Calculated properties

[BEEF-vdW] SrCu2O3 (space group Cmmm): mean atomic volume = 14.0 Å^3/atom
[WC] Cd1 Mg1 Se2 (space group P4/mmm): average DOS within approximately ±0.2 eV of the Fermi level = 0.137 states/eV per atom
[DFT (PBEsol)] Al1 Ir1 Rh1 (space group Fmmm): average DOS within approximately ±0.2 eV of the Fermi level = 0.583 states/eV per atom
[r2SCAN meta-GGA] Cu4 Ni1 Pt2 Rh1 (space group I4/mmm), (001) in-plane biaxial strain of -1%: strain perpendicular to the (001) plane = 1.570 %
[HSE06 hybrid DFT] O6 Sb2 Te1 (space group Ccce): optical absorption threshold at 10 per micron = 3.388 eV, R at 589 nm = 17.08 %, index of refraction at 589 nm = 2.409, optical constant k at λ = 589 nm = 0.000, index of refraction at 193 nm = 2.590, optical constant k at λ = 193 nm = 1.162
[r2SCAN meta-GGA] Hg2 Po1 Te1 (space group P4/mmm), +1% [110] uniaxial strain: lattice parameter a = 4.387 Å, unit-cell parameter c = 6.139 Å, ρ_calc = 10.37 g/cm^3, avg. NN distance rNN = 3.070 Å, distance from polonium to the closest atom in its first coordination shell = 3.070 Å, maximum first-shell bond length around polonium = 3.122 Å
[LAK] Nb3B4 (space group Immm), +3% shear strain between [010] and [100]: average DOS within approximately ±0.2 eV of the Fermi level = 0.274 states/eV per atom
[rVV10] C16H4Cl4P4 (space group P-1): E_form = 0.08 eV atom⁻¹